compound  system  theory  remark  result
uncovered Pt(111) substrate  one impact of a neutral 6.8 eV Xe atom, incident at 30° from the normal, on a line that passes 1.38 Å from Pt at the top and 1.86 Å from Pt at the top, slab at 0 K, depths below the host's highest atom, negative above it  r2SCAN molecular dynamics  one trajectory, not a mean  kinetic energy (KE) of the substrate atoms at a simulation time of 368.6 fs 1.62 eV
initially bare Si(100), with buckled dimers (p(2×2)), after adding 13.5 F per nm²  one impact of a neutral 25 eV Ar atom, incident along the normal, aimed at a point 0.1 Å from the highest Si atom, on a line that passes 1.30 Å from F 0.8 Å above the top and 1.50 Å from F 0.6 Å above the top, slab at 0 K, depths below the host's highest atom, negative above it  r2SCAN molecular dynamics  one trajectory, not a mean  kinetic energy (KE) of the substrate atoms at a simulation time of 1.2 fs 0.00 eV; kinetic energy (KE) of the substrate atoms at a simulation time of 7.1 fs 0.00 eV; kinetic energy (KE) of the substrate atoms at a simulation time of 13.1 fs 0.05 eV; kinetic energy (KE) of the substrate atoms at a simulation time of 19.6 fs 1.56 eV; kinetic energy (KE) of the substrate atoms at a simulation time of 24.7 fs 6.74 eV; kinetic energy (KE) of the substrate atoms at a simulation time of 36.4 fs 11.52 eV
uncovered W(100) substrate  one impact of a neutral 8 eV He atom, incident along the normal, on a line that passes 0.70 Å from W at the top and 1.57 Å from W 1.5 Å below the top, slab at 0 K, depths below the host's highest atom, negative above it  r2SCAN molecular dynamics  one trajectory, not a mean  kinetic energy (KE) of the substrate atoms at a simulation time of 96.1 fs 0.13 eV